First-principles data

Crystal & Space group & Case & Theory & Shortest distance from N to the nearest N [Å] & Shortest distance from N to the nearest Ta [Å] & Shortest distance from Ta to the nearest Ta [Å] \\
\hline
ditantalum nitride (Ta₂N) & P3̄m1, trigonal & vacancies created by randomly removing Ta atoms, 5% of Ta sites, equivalent to 3.0 per 100 total lattice sites & PBEsol & 2.94 & 2.03 & 2.86 \\